Computed values

[DFT (PBEsol)] perovskite SrZrO₃ with 2 Sr replaced by Ba in a supercell of 8 formula units, one special quasirandom structure, stress-free geometry, space group P21/m, pseudocubic a ≤ b ≤ c, mechanically clamped single domain at 0 K (remark: not checked against measurements): ε_r along b between E = −1 and +1 MV/cm = 44.1, induced dielectric polarization P_ind (E ∥ b, 1 MV/cm) = 3.82 μC/cm2, energy storage density at 1 MV/cm along b = 1.92 J/cm³
[DFT (PBEsol)] anatase TiO2 with 1 Sr for Ti and 2 Ta for Ti in 8 formula units, lowest arrangement found, stress-free, space group P1, the ideal anatase cell's axes a ≤ b, single domain at 0 K and fixed strain (remark: the same calculation in r2SCAN+rVV10 missed its lab check; the field probably drives it into or near another form; the cell is polar, so this may be a frozen ferroelectric's response): ε_r along b between E = −1 and +1 MV/cm = 85.9, b-axis induced polarization at E = 1 MV/cm (stiffer bias polarity) = 5.86 μC/cm2, charged energy density for a b-axis field of 1 MV/cm with the dielectrically stiffer polarity = 3.02 J/cm³, P(1 MV/cm) − P(0) along the softer sense of b = 9.18 μC/cm2, charged energy density for a b-axis field of 1 MV/cm with the dielectrically softer polarity = 5.12 J/cm³